compound & symmetry & method & formation energy [eV per atom] & experiment \\
\hline
AcThTaO6 & Cmc21 & DFT (r2SCAN) & -3.7 & - \\
PbSeO3 & P21/m & DFT (PBE) & -1.0 & formation enthalpy -127.3 kcal/mol (298 K) \\